Calculated properties

With r²SCAN, we obtain for Sc4Ni7Ge6 (Im-3m, No. 229) an ε_2^inter(3 eV) of 12 and an ε_2^inter(5 eV) of 11.